[PBEsol on HSE06 geometries] rutile (O2Ti), iridium incorporated on the titanium sublattice, charge +2, spin 3/2, about D2h symmetry, nucleus: Ti with 6 O at 1.86 to 2.06 Å, 3.06 Å from the atom with the most spin, mean of 2 alike (remark: not checked against measurements): quadrupole coupling eQVzz/h of ⁴⁷Ti = 9.07 MHz